First-principles data

1. orthorhombic Ge$_2$CO$_6$ (space group C222): DFT (PBE) ρ 3.520 g/cc, nearest-neighbor distance averaged over all atoms 1.546 Å, lattice parameter along the a axis 5.067 Å, b lattice parameter 8.553 Å, c 5.514 Å, mean Ge-site bond distance (CN = 4) 1.743 Å